hybrid DFT (HSE06) run on triclinic ordered GeSe0.25S0.75 [P-1, no. 2], interstitial phosphorus, alloy with an ordered atomic arrangement finished: dNN(P–S) at q = +3 = 2.10 Å, dNN(P–S) at q = +1 = 2.08 Å, dNN(P–S) at q = -1 = 2.04 Å